Calculated properties

| crystal | symmetry | case | theory | remark | result |
|---|---|---|---|---|---|
| reconstructed hydroxylated tetragonal SrTiO3(001), SrO-terminated, with OH bridging two Sr and lattice OH, after adsorbing 3.3 HF per nm² | - | surface unit cell of 1.21 nm² | r2SCAN+rVV10 | from a provisional projection | ICOHP(H-O), mean for added H bonded to 1 O -8.98 eV; mean hydrogen–oxygen bond order (ICOBI) for added hydrogen bound to 1 O 0.71 |
| adsorbate-free Ta(110) | - | surface Ta atom (bonded to H and 10 Ta, and to 2 C of the adsorbate; 0.1 Å above the adsorbate-free surface's top heavy atom) beside reacted ZnEt2 (split into C2H5Zn (on Ta) and C2H5 (on Ta)), adsorbed at a surface density of 0.81 × 10¹⁴ per cm² | r2SCAN ΔSCF on r2SCAN+rVV10 geometries | its lab check passed, but had no case like this; other products may be lower | Ta 4f7/2 BE (vs. EF, one-point calibration to experiment) 22.12 eV; EB(Ta 4f7/2) − EB(substrate Ta 4f7/2) 0.56 eV; initial-state contribution to the Ta 4f7/2 core-level shift relative to the substrate peak 0.63 eV; final-state relaxation term in BE(Ta 4f7/2) − BE(substrate Ta 4f7/2) -0.07 eV |
| self-trapped holes (a peroxide at charge +2) in amorphous Ga-Zn oxide (Ga:Zn = 1:2) | - | Fermi level at the conduction band minimum, against the perfect film | DFT (r2SCAN) | a learned potential made the glass; not checked against measurements, and a related check on crystals missed | site-to-site scatter (1σ) in formation energy at the VBM, charge +2 0.47 eV |
| clean RuO2(110) | - | ordered monolayer of the amine C12H27N (R-NH2 → RNH2*, R = dodecyl), 3.4 molecules per square nanometre, with 2 in the computational cell | r2SCAN+rVV10 on rev-vdW-DF2 geometries | not checked against measurements; r2SCAN+rVV10's magnetism here may be an artefact | substrate workfunction (WF) before SAM deposition 5.61 eV |
| 2H-tungsten diselenide | P63/mmc | Ta–H complex (Ta_W–H_i), 2H polytype, experimental lattice, charge 0, C2v symmetry | hybrid DFT (HSE06) | - | mean H–W distance (defect H to 2 W neighbours) 1.892 Å |
| vanadium aluminum carbide (V2AlC) | P63/mmc | Ni-for-Al substitution (Ni_Al) | RPBE on r2SCAN geometries | not checked against measurements | defect formation energy of dissolved Ni, chemical potentials fixed by bulk Ni and bulk Al 0.65 eV |
| layered hexagonal phase of GaN containing lithium at 12.5% and tantalum at 12.5% of the cation sites, constrained to stay flat | - | zero stress, one Ga36Li6Ta6N48 special quasirandom structure (SQS) | DFT (LDA) | not checked against measurements | lattice constant a 3.327 Å; unit-cell parameter c 4.601 Å |
| HZO (HfZrO4) | Pc | Au-for-Hf substitution (AuHf), net magnetization 0 μB (q = +1), 1 μB (q = 0) | DD-r2SCAN | - | mass-weighted atomic displacement between the relaxed +1 and 0 charge states 4.39 amu^½ Å; maximum atomic displacement between charge states +1 and 0 0.52 Å |
| silicon (Si) | - | Pt–F complex (Pt_Si–F_i), M_tot = 0 μ_B at q = +1, M_tot = 1 μ_B at q = 0, metastable state at q = +1 | DD-r2SCAN | such values missed their lab check | reorganization energy in charge state +1, from the optimized geometry of charge state 0 0.11 eV; Huang–Rhys factor on the q = +1 potential energy surface, starting from the q = 0 structure 5.7; effective phonon energy ħΩ in charge state +1, along the +1/0 configuration coordinate 20 meV; reorganization energy in charge state 0, from the optimized geometry of charge state +1 0.11 eV; Huang–Rhys factor on the q = 0 potential energy surface, starting from the q = +1 structure 5.7; effective phonon energy ħΩ in charge state 0, along the +1/0 configuration coordinate 19 meV |
| interstitial H near the Al2SiO5/GaN(0001) interface | - | 2.8 Å into amorphous Al2SiO5 from interface 2, N face (000-1) of GaN against Al2SiO5, bonded to 1 O at charge +1 and to 1 Al at charge -1 | hybrid DFT (HSE06) | one site in one model; one charge is only metastable; its depth differs with its charge; this method missed its lab check | Et − Ev (+1/0), GaN 4.80 eV; E_CBM(GaN) − ε(+1/0) -1.59 eV; +1/0 trap level above the valence band edge of amorphous Al2SiO5 5.70 eV; trap depth below the conduction band of amorphous Al2SiO5, +1/0 transition 0.01 eV |
| monoclinic ZrO2 | P21/c | Sc on Zr's site, net spin 1 μB at charge 0 and 0 μB at charge -1 | HISS | the same atoms are lower as another defect; the host also self-traps holes; from an extrapolated curve; such barriers missed their lab check, and real ones can be far lower | hole capture barrier Eb (classical, CCD, initial charge state q = -1) 0.01 eV; Marcus barrier for hole capture in charge state -1 0.01 eV |
| hafnium oxide (HfO2) | Pca21 | N–Zr complex (NO–ZrHf), charge 0, spin 1/2, on the O site with 3 Hf at a mean 2.10 Å, about C1 symmetry, nucleus: Hf with 1 N at 2.10 Å and 6 O at 2.11 to 2.24 Å, 2.1 Å from the atom with the most spin | hybrid DFT (HSE06) | the electron may be partly the host's own; the isotropic part lacks core polarization | Hf-177 isotropic HFCC -25.6 MHz; dipolar ¹⁷⁷Hf hyperfine coupling constant T (A∥ = a_iso + 2T) 0.69 MHz |
| rhombohedral perovskite lanthanum aluminate | - | Sr-for-La substitution (SrLa), net magnetization 1 μB (q = 0), 0 μB (q = -1) | HSE06 + one-dimensional multiphonon theory | from an extrapolated curve; other routes probably dominate; such values missed their lab check badly, and real capture can be far faster | direct NMP hole capture cross section, 300 K, charge state -1 3.3e-15 cm²; direct NMP hole capture cross section, 150 K, charge state -1 1.5e-15 cm²; direct NMP hole capture cross section, 450 K, charge state -1 5e-15 cm²; hole capture coefficient Cp at 300 K by direct multiphonon capture, initial charge state -1 2.4e-08 cm³/s; activation energy of the hole capture cross section near 300 K for charge state -1 0.03 eV |
| zinc blende silicon carbide | - | Mn-for-Si substitution (MnSi), 3C polytype, charge -2, spin 5/2, about Td symmetry, nucleus: C with 4 Si at 1.88 to 1.89 Å, 5.66 Å from the atom with the most spin, mean of 4 alike | r2SCAN on HSE06 geometries | - | Voronoi spin population of the atom 0.002 electrons |
| amorphous In-Ga-Zn oxide (In:Ga:Zn = 2:1:2) | - | O atom (bonded to 2 In and 1 Ga; 3.26 Å from the defect) at an O vacancy holding one H (charge +1; as H on metal; the missing O was bonded to 3 In and 1 Zn; nearest metals In at 1.8 Å, Zn at 2.0 Å, In at 2.2 Å, Ga at 3.5 Å and Zn at 3.7 Å) | LAK on r2SCAN geometries | such values missed their lab check; a learned potential made the glass; includes a lasting rearrangement of the glass | ¹⁷O C_Q 5.14 MHz |
| the reaction AlCl3* → AlCl2* + Cl* on Al/Ir-terminated IrAl(110) precovered with 9.8 F per nm² | - | 1.02 nm² cell | RPBE//rev-vdW-DF2 | the layer has a lower arrangement that the search missed; the surface itself rearranges; counts from the reactant's rearranged layer; the search may have missed a lower arrangement of the layer; may include a further rebuilding of the surface; any barrier to entering the layer is left out | transition-state energy relative to the gas-phase reactant -0.79 eV |
| amorphous In-Zn oxide (In:Zn = 5:1) | - | O atom (neighbours In at 2.10 Å (which has 5 O), In at 2.11 Å (6 O), In at 2.14 Å (5 O), In at 2.34 Å (6 O); 2.11 Å from the defect) at an O vacancy (charge +2; the missing O was bonded to 4 In; nearest metals In at 2.1 Å, In at 2.4 Å, In at 2.6 Å, In at 3.1 Å and In at 3.1 Å) | DFT (r2SCAN) | not checked against measurements; a learned potential made the glass; without the cell's charged background, about 0.2 eV higher per unit of positive charge; with the core hole its sign may differ | initial-state O 1s core-level binding energy shift relative to the O average in the defect-free film 0.71 eV; initial-state O 1s core-level shift (CLS) from the same atom's binding energy in the pristine structure 0.86 eV |
| pristine (0001) facet of β-phase Si3N4 | - | W atom (bonded to 6 C) of intact adsorbed W(CO)6, adsorbed at a surface density of 0.67 × 10¹⁴ per cm² | r2SCAN ΔSCF on r2SCAN+rVV10 geometries | its lab check passed, but had no case like this; the surface is metastable, as it has a lower form; its calibration, in a metal, may not carry over; less sure for a transition metal in a compound | W 4f7/2 binding energy (referenced to the vacuum level of the adsorbate-free surface, calibrated to one measured line) 35.01 eV |
| gas-phase protolysis Rh(EtCp)(chd) + N2H4 → Rh(NH2NH)(chd) + EtCpH | - | EtCpH: 1-ethylcyclopentadiene, chd: 1,3-cyclohexadiene | transition-state theory with Eckart tunneling on r2SCAN-D4//ωB97X-D3(BJ) | the same calculation in ωB97M-V missed its lab check on rates | log10 of the high-pressure-limit rate constant (cm³ molecule⁻¹ s⁻¹) at 100 °C -33.0; log10 of the high-pressure-limit rate constant (cm³ molecule⁻¹ s⁻¹) at 200 °C -29.1; log10 of the high-pressure-limit rate constant (cm³ molecule⁻¹ s⁻¹) at 300 °C -26.5; log10 of the high-pressure-limit rate constant (cm³ molecule⁻¹ s⁻¹) at 400 °C -24.7 |
| molybdenum phosphide (MoP) | P-6m2 | Sn diffusing interstitially | DFT (r2SCAN) | - | net atomic charge of Sn from Bader analysis, lowest-energy state 0.17 e; magnetic moment of Sn in the lowest-energy state 0 μB; defect-induced volume change upon relaxation, lowest-energy state 27.5 Å³; minimum Sn-P distance in the ground state 2.56 Å; minimum Sn-Mo distance in the ground state 2.58 Å |
| individual Hf atom on the (111) surface of Pt | - | - | transition-state theory on r2SCAN+rVV10 | this method missed its lab check on barriers; the program warned about an electronic state | hop frequency per pathway in the easiest direction at 25 °C 1.4e+09 s⁻¹; hop frequency per pathway in the easiest direction at 100 °C 6.4e+09 s⁻¹; hop frequency per pathway in the easiest direction at 250 °C 3.5e+10 s⁻¹; hop frequency per pathway in the easiest direction at 400 °C 8.8e+10 s⁻¹ |
| NH3* dissociation to NH2* + H* on CO/Rh(111) with 9.9 CO species/nm² | - | 1.01 nm² surface supercell | harmonic transition-state theory on rev-vdW-DF2 | this method missed its lab check on clean surfaces' barriers | log10 of the forward rate constant in s⁻¹ at 200 °C -5.0; log10 of the forward rate constant in s⁻¹ at 300 °C -1.8; log10 of the forward rate constant in s⁻¹ at 400 °C 0.5; log10 kb (s⁻¹ per site, unit coverages) at 300 °C 6.8; log10 of the reactive sticking probability at 300 °C, assuming no blocking by the layer -5.8 |
| the reaction Cu(vtms)* → Cu* + vtms* on Al/Cu-terminated θ-CuAl2(101) | - | vtms: vinyltrimethylsilane, SiC5H12 | r2SCAN+rVV10//rev-vdW-DF2 | the same calculation in rev-vdW-DF2 missed its lab check; the saddle has no imaginary mode on a rigid slab | activation energy from the adsorbed reactant 0.54 eV |
| 2×1-reconstructed silicon (001) surface passivated with hydrogen | - | reaction GaCH3(g) + H* → GaH(CH3)* (insertion in a surface bond) at a surface Ge atom next to Ge, 2.36 nm² surface cell | transition-state theory on HSE06-D3(BJ)//r2SCAN+rVV10 | not checked against measurements | log10 of the rate constant (s⁻¹) for reaction from the adsorbed state at 800 °C 8.1; log10 of the rate constant (s⁻¹) for reaction from the adsorbed state at 1000 °C 8.7 |
| a-InGaZnO (In:Ga:Zn = 1:1:4) | - | In atom (with a share of the trapped electrons; neighbours O at 2.13, 2.13 and 2.18 Å; nearest metal Ga at 2.65 Å; 3.42 Å from the defect) at interstitial H (charge -1; as a hydroxyl; nearest metals Zn at 2.5 Å, Zn at 2.7 Å, Zn at 2.8 Å, Zn at 2.8 Å and Ga at 3.0 Å) | LAK on r2SCAN geometries | such values missed their lab check, which had only other elements; a learned potential made the glass; metals trap two of the electrons, and in HSE06 such forms are almost never as stable as charge +1 | quadrupole coupling constant C_Q of ¹¹⁵In -317 MHz; electric field gradient asymmetry parameter 0.07 |
| α-cristobalite SiO2(101) with 4.9 single silanols per nm² | - | reaction O-H* + BH3 → O-BH2* + H2 (first ligand exchange), 1.63 nm² cell | transition-state theory on RPBE//r2SCAN+rVV10 | r2SCAN+rVV10 missed its lab check on barriers | log10 of the rate constant (s⁻¹) for reaction from the adsorbed state at 300 °C 3.8; log10 of the rate constant (s⁻¹) for reaction from the adsorbed state at 400 °C 5.0 |
| initially bare GaAs(110), after adsorbing 13.3 O per nm² | - | 1.35 nm² cell | r2SCAN+rVV10 | a rebuilt layer, which a real surface needn't reach; from a provisional projection | pre-modification mean ICOHP of the back bonds to As that survive, at surface Ga that becomes bonded to 1 added O -4.89 eV; back-bond strength as mean ICOHP after modification, intact Ga–As bonds of surface Ga bonded to 1 added O -5.00 eV |
| dissociation of adsorbed Al(N(CH3)2)2F into adsorbed Al(N(CH3)2)F and N(CH3)2 on Al-terminated Ni2Al3(10-11) | - | - | harmonic transition-state theory on optB88-vdW//rev-vdW-DF2 | the same calculation in rev-vdW-DF2 missed its lab check on barriers | log10 of the forward rate constant in s⁻¹ at 200 °C 4.0; log10 of the forward rate constant in s⁻¹ at 300 °C 5.6; log10 of the forward rate constant in s⁻¹ at 400 °C 6.8; log10 kb (s⁻¹ per site, unit coverages) at 300 °C 7.7; log10 of the reaction probability per incident gas molecule at 300 °C 0.0 |
| Mg3CdTe4 | P-43m | Gd-for-Mg substitution (GdMg), alloy with ordered site occupancies | r2SCAN+rVV10 with HSE06 band edges | the carriers may be the host's own; a further charge may be stable; this method missed its lab check | most positive thermodynamically stable charge state 1 e |
| a-InGaZnO (In:Ga:Zn = 3:1:1) | - | In atom (bonded to 4 O and 1 H; to 5 O without the defect; 1.86 Å from the defect) at interstitial H (charge -1; as H on metal; nearest metals In at 1.8 Å, In at 1.9 Å, In at 3.1 Å, In at 3.3 Å and Ga at 3.4 Å) | LAK on r2SCAN geometries | such values missed their lab check, which had only other elements; a learned potential made the glass; usually not the lowest form at this charge | quadrupole coupling constant C_Q of ¹¹⁵In -202 MHz |
| gallium nitride (GaN) | - | Sc–vacancy complex (ScGa–VGa), charge 0, spin 3/2, about Cs symmetry, nucleus: Ga with 4 N at 1.93 to 1.94 Å, 1.94 Å from the atom with the most spin, mean of 2 alike | r2SCAN on HSE06 geometries | - | nuclear quadrupole coupling constant (NQCC) of gallium-69 7.40 MHz; Voronoi spin population of the atom -0.003 electrons |
| Y:ZrO2 in the antipolar Pbca phase, 12.5 cation% Y, with compensating V_O on 3.12% of O sites | - | in-plane lattice fixed to the polar phase's (111) plane at 0% biaxial strain, most stable orientation of this phase, one Zr28Y4O62 special quasirandom structure | DFT (LDA) | not checked against measurements | calculated VBM–CBM gap (counting any defect levels) 3.69 eV |